Crystal & Symmetry & System & Theory & Volume [Å³/atom] \\
\hline
monoclinic NbMoN2 & Cm & +2% biaxial strain in the (001) plane & PET-MAD-S 1.6 (machine-learned potential) & 10.7 \\